First-principles data

CsCl-type IrGa | r²SCAN | current spin polarization P (majority minus minority) 0.00 % | lowest plasma frequency ωp along any direction 4.84 eV | ħω_p (largest principal component) 4.84 eV | ρλ figure of merit 18.9 10⁻¹⁶ Ω m² | ρλ figure of merit along the optimum axis 18.9 10⁻¹⁶ Ω m² | resistivity–mean free path product along the least favorable axis 18.9 10⁻¹⁶ Ω m²
Ir4Zn3Si (space group I4/mmm) | r²SCAN | current spin polarization P (majority minus minority) 0.00 % | lowest plasma frequency ωp along any direction 6.32 eV | ħω_p (largest principal component) 6.72 eV | ρλ figure of merit 11.4 10⁻¹⁶ Ω m² | ρλ figure of merit along the optimum axis 11.0 10⁻¹⁶ Ω m² | resistivity–mean free path product along the least favorable axis 12.2 10⁻¹⁶ Ω m²
TiIr2 (space group Cmmm) | r²SCAN | current spin polarization P (majority minus minority) 0.00 % | lowest plasma frequency ωp along any direction 3.86 eV | ħω_p (largest principal component) 5.71 eV | ρλ figure of merit 10.2 10⁻¹⁶ Ω m² | ρλ figure of merit along the optimum axis 8.3 10⁻¹⁶ Ω m² | resistivity–mean free path product along the least favorable axis 17.2 10⁻¹⁶ Ω m²
LuIrCu (space group Imma) | r²SCAN | current spin polarization P (majority minus minority) 0.00 % | lowest plasma frequency ωp along any direction 3.88 eV | ħω_p (largest principal component) 4.26 eV | ρλ figure of merit 14.4 10⁻¹⁶ Ω m² | ρλ figure of merit along the optimum axis 12.6 10⁻¹⁶ Ω m² | resistivity–mean free path product along the least favorable axis 16.4 10⁻¹⁶ Ω m²
CeFeCo (space group Imma) | r²SCAN | current spin polarization P (majority minus minority) 29 % | lowest plasma frequency ωp along any direction 2.80 eV | ħω_p (largest principal component) 3.01 eV | ρλ figure of merit 15.7 10⁻¹⁶ Ω m² | ρλ figure of merit along the optimum axis 13.2 10⁻¹⁶ Ω m² | resistivity–mean free path product along the least favorable axis 17.9 10⁻¹⁶ Ω m²
Hf2MnAl3 (space group R-3m) | r²SCAN | current spin polarization P (majority minus minority) 0.00 % | lowest plasma frequency ωp along any direction 1.89 eV | ħω_p (largest principal component) 2.80 eV | ρλ figure of merit 23.6 10⁻¹⁶ Ω m² | ρλ figure of merit along the optimum axis 16.2 10⁻¹⁶ Ω m² | resistivity–mean free path product along the least favorable axis 30.6 10⁻¹⁶ Ω m²
MnAl2Si (space group P63/mmc) | r²SCAN | current spin polarization P (majority minus minority) 0.00 % | lowest plasma frequency ωp along any direction 1.91 eV | ħω_p (largest principal component) 3.52 eV | ρλ figure of merit 21.7 10⁻¹⁶ Ω m² | ρλ figure of merit along the optimum axis 17.0 10⁻¹⁶ Ω m² | resistivity–mean free path product along the least favorable axis 48.7 10⁻¹⁶ Ω m²
monoclinic Co4Al13 (space group C2/m) | r²SCAN | current spin polarization P (majority minus minority) 0.00 % | lowest plasma frequency ωp along any direction 1.91 eV | ħω_p (largest principal component) 2.62 eV | ρλ figure of merit 31.0 10⁻¹⁶ Ω m² | ρλ figure of merit along the optimum axis 25.6 10⁻¹⁶ Ω m² | resistivity–mean free path product along the least favorable axis 39.3 10⁻¹⁶ Ω m²
MnCo5Ga6 (space group Immm) | r²SCAN | current spin polarization P (majority minus minority) 0.00 % | lowest plasma frequency ωp along any direction 1.50 eV | ħω_p (largest principal component) 3.99 eV | ρλ figure of merit 24.2 10⁻¹⁶ Ω m² | ρλ figure of merit along the optimum axis 12.9 10⁻¹⁶ Ω m² | resistivity–mean free path product along the least favorable axis 60.3 10⁻¹⁶ Ω m²
LuScIr2 (space group P4/mmm) | r²SCAN | current spin polarization P (majority minus minority) 0.00 % | lowest plasma frequency ωp along any direction 3.89 eV | ħω_p (largest principal component) 5.25 eV | ρλ figure of merit 19.1 10⁻¹⁶ Ω m² | ρλ figure of merit along the optimum axis 11.5 10⁻¹⁶ Ω m² | resistivity–mean free path product along the least favorable axis 28.4 10⁻¹⁶ Ω m²
ThNiAl (space group P-62m) | r²SCAN | current spin polarization P (majority minus minority) 0.00 % | lowest plasma frequency ωp along any direction 2.18 eV | ħω_p (largest principal component) 3.44 eV | ρλ figure of merit 28.4 10⁻¹⁶ Ω m² | ρλ figure of merit along the optimum axis 16.0 10⁻¹⁶ Ω m² | resistivity–mean free path product along the least favorable axis 46.4 10⁻¹⁶ Ω m²
ZrCo2Si2 (space group I4/mmm) | r²SCAN | current spin polarization P (majority minus minority) 0.00 % | lowest plasma frequency ωp along any direction 3.76 eV | ħω_p (largest principal component) 5.58 eV | ρλ figure of merit 12.9 10⁻¹⁶ Ω m² | ρλ figure of merit along the optimum axis 8.7 10⁻¹⁶ Ω m² | resistivity–mean free path product along the least favorable axis 17.0 10⁻¹⁶ Ω m²
Mn3Co4Ge (space group I4/mmm) | r²SCAN | current spin polarization P (majority minus minority) 98 % | lowest plasma frequency ωp along any direction 2.74 eV | ħω_p (largest principal component) 2.95 eV | ρλ figure of merit 16.9 10⁻¹⁶ Ω m² | ρλ figure of merit along the optimum axis 16.7 10⁻¹⁶ Ω m² | resistivity–mean free path product along the least favorable axis 17.4 10⁻¹⁶ Ω m²
Ca2Rh2Zn (space group Immm) | r²SCAN | current spin polarization P (majority minus minority) 0.00 % | lowest plasma frequency ωp along any direction 3.01 eV | ħω_p (largest principal component) 4.78 eV | ρλ figure of merit 17.7 10⁻¹⁶ Ω m² | ρλ figure of merit along the optimum axis 13.7 10⁻¹⁶ Ω m² | resistivity–mean free path product along the least favorable axis 28.1 10⁻¹⁶ Ω m²
SrPd6Al4 (space group P-6m2) | r²SCAN | current spin polarization P (majority minus minority) 0.00 % | lowest plasma frequency ωp along any direction 3.83 eV | ħω_p (largest principal component) 3.92 eV | ρλ figure of merit 18.7 10⁻¹⁶ Ω m² | ρλ figure of merit along the optimum axis 15.9 10⁻¹⁶ Ω m² | resistivity–mean free path product along the least favorable axis 20.5 10⁻¹⁶ Ω m²
Ba2AgAl7 (space group P-4m2) | r²SCAN | current spin polarization P (majority minus minority) 0.00 % | lowest plasma frequency ωp along any direction 2.39 eV | ħω_p (largest principal component) 3.93 eV | ρλ figure of merit 24.1 10⁻¹⁶ Ω m² | ρλ figure of merit along the optimum axis 19.9 10⁻¹⁶ Ω m² | resistivity–mean free path product along the least favorable axis 41.8 10⁻¹⁶ Ω m²